TiSc₂N₃ (P3̄m1), on the lattice of Sc2HfN3 | LAK | electronic DOS in a window of about ±0.2 eV centered on the Fermi energy: 0.253 states/eV per atom
AlCuNiAg (Pmmm) | PBEsol | electronic DOS in a window of about ±0.2 eV centered on the Fermi energy: 0.431 states/eV per atom | average band velocity magnitude at E_F: 5.979 10⁵ m/s
Al₂Pt₃Co (P4mm) | LDA | electronic DOS in a window of about ±0.2 eV centered on the Fermi energy: 0.675 states/eV per atom
SnNiCa (P4/nmm), -2% uniaxial strain along [001] | PBEsol | electronic DOS in a window of about ±0.2 eV centered on the Fermi energy: 0.719 states/eV per atom | energy difference ΔE with respect to the unstrained lattice: 2.461 meV/atom | uniaxial stress (+ tensile, − compressive): -1.717 GPa
MoCr₂WZr₂ (C2/m) | OFR2 | electronic DOS in a window of about ±0.2 eV centered on the Fermi energy: 0.591 states/eV per atom
2H-TaS2 (P63/mmc), +0.5% biaxial strain in the (0001) plane | rVV10 | electronic DOS in a window of about ±0.2 eV centered on the Fermi energy: 0.844 states/eV per atom | energy difference ΔE with respect to the unstrained lattice: 0.850 meV/atom | average of the two in-plane principal stresses (tension taken as positive): 1.231 GPa
Sn₃SSe₃Te₂ (P3m1) | r2SCAN-L | electronic DOS in a window of about ±0.2 eV centered on the Fermi energy: 0.214 states/eV per atom
δ′-niobium nitride, +3% uniaxial strain along [11-20], other dimensions held | r²SCAN | electronic DOS in a window of about ±0.2 eV centered on the Fermi energy: 0.191 states/eV per atom | average band velocity magnitude at E_F: 4.549 10⁵ m/s | energy difference ΔE with respect to the unstrained lattice: 17.13 meV/atom | uniaxial stress (+ tensile, − compressive): 16.75 GPa
Au₄CaSb₂ (R3̄m) | PBEsol | electronic DOS in a window of about ±0.2 eV centered on the Fermi energy: 0.214 states/eV per atom
Ni₃Ge (P6₃/mmc) | PBEsol | electronic DOS in a window of about ±0.2 eV centered on the Fermi energy: 0.665 states/eV per atom
NiAs-type zirconium monotelluride | LDA | electronic DOS in a window of about ±0.2 eV centered on the Fermi energy: 0.350 states/eV per atom
Al₂Sr₆O (Fm3̄m) | vdW-DF | electronic DOS in a window of about ±0.2 eV centered on the Fermi energy: 1.249 states/eV per atom
RhTi (P4/mmm), +1.5% uniaxial strain along [001] | TM (remark: doubtful: the average over energy may be far from the value at the Fermi level itself, and can even change the other way) | electronic DOS in a window of about ±0.2 eV centered on the Fermi energy: 1.200 states/eV per atom
AgCu3Au3In (P-6m2) | optPBE-vdW | electronic DOS in a window of about ±0.2 eV centered on the Fermi energy: 0.228 states/eV per atom
HfTe (P6₃/mmc) | LDA | electronic DOS in a window of about ±0.2 eV centered on the Fermi energy: 0.298 states/eV per atom
AlZnCo₂Pd₂Ti₂ (P4̄m2) | PBEsol | electronic DOS in a window of about ±0.2 eV centered on the Fermi energy: 0.481 states/eV per atom | Voigt–Reuss–Hill shear modulus: 64.64 GPa | polycrystalline Young's modulus (Hill): 173.8 GPa | c11: 219.4 GPa | c12: 174.1 GPa | c13: 161.6 GPa
SbAlPAs (I4₁md) | TM | electronic DOS in a window of about ±0.2 eV centered on the Fermi energy: 0.318 states/eV per atom
Ti4NiGaN2 (P-6m2), -1.5% uniaxial strain along [1-100], other dimensions held | LDA | electronic DOS in a window of about ±0.2 eV centered on the Fermi energy: 0.727 states/eV per atom
Nb₂TiSi₂ (P4/mbm), -2.25% biaxial strain in the (001) plane | HSE06 | electronic DOS in a window of about ±0.2 eV centered on the Fermi energy: 0.187 states/eV per atom
rutile tantalum dioxide (P4₂/mnm) | rev-vdW-DF2 | electronic DOS in a window of about ±0.2 eV centered on the Fermi energy: 0.410 states/eV per atom
MoZr₈ (I4/mmm) | PBEsol | electronic DOS in a window of about ±0.2 eV centered on the Fermi energy: 1.509 states/eV per atom
Pb2Cr3As2O2 (I-4m2), -3% biaxial strain in the (001) plane | TM | electronic DOS in a window of about ±0.2 eV centered on the Fermi energy: 0.566 states/eV per atom | spin polarization near the Fermi level: 36.89 % | maximum spin magnetic moment on a single atom: 3.120 μ_B
TaNbPd6 (P-6m2), -2% biaxial strain in the (11-20) plane | WC | electronic DOS in a window of about ±0.2 eV centered on the Fermi energy: 0.557 states/eV per atom
Co₂NbTaSi₄ (P4̄m2) | LDA | electronic DOS in a window of about ±0.2 eV centered on the Fermi energy: 0.785 states/eV per atom